crystal  symmetry  system  theory  remark  result
La1 Li1 Sb2  P4/nmm  (102) slab  RPBE  -  dissociative adsorption barrier of gas-phase NH3 (RPBE) 0.54 eV; activation barrier Ea for NH3(ads) dissociation calculated with the RPBE functional 1.15 eV; NH3 dissociation TS energy (RPBE) 0.54 eV; RPBE molecular adsorption energy of NH3 -0.62 eV; RPBE energy of NH3 fragments coadsorbed on neighboring sites -0.09 eV
B1 C2 Tm1 Y1  I4mm  (110) slab  RPBE  -  dissociative adsorption barrier of gas-phase NH3 (RPBE) 0.00 eV; activation barrier Ea for NH3(ads) dissociation calculated with the RPBE functional 0.50 eV; NH3 dissociation TS energy (RPBE) -0.08 eV; RPBE molecular adsorption energy of NH3 -0.58 eV; RPBE energy of NH3 fragments coadsorbed on neighboring sites -1.50 eV
B1 C2 Ca1 Tm1  I4mm  (110) slab  RPBE  -  dissociative adsorption barrier of gas-phase NH3 (RPBE) 0.00 eV; activation barrier Ea for NH3(ads) dissociation calculated with the RPBE functional 0.58 eV; NH3 dissociation TS energy (RPBE) -0.02 eV; RPBE molecular adsorption energy of NH3 -0.60 eV; RPBE energy of NH3 fragments coadsorbed on neighboring sites -1.67 eV
Fe2 Pr1 Si2  I4/mmm  (001) slab  RPBE  on (001), nearest to Pr and Si  dissociative adsorption barrier of gas-phase NH3 (RPBE) 0.40 eV; activation barrier Ea for NH3(ads) dissociation calculated with the RPBE functional 0.87 eV; NH3 dissociation TS energy (RPBE) 0.40 eV; RPBE energy of NH3 fragments coadsorbed on neighboring sites -0.19 eV